{"formula": "MoF5/(CH3)2NNH2 thermal ALD process for Mo on Mo(110)", "case": "doses: 10 Pa for 2 s then 100 Pa for 10 s, with 5 s purges", "xc": "a mean-field microkinetic model on rev-vdW-DF2 (worse than guessing on published processes)", "remark": "this model missed its lab check; no growth of Mo; that may be false, as this functional puts deposition too far uphill; not yet steady; the outcome rests on a by-product's vapour pressure, which is very unsure", "net Mo GPC at 100 °C [atoms/nm²]": 0.00}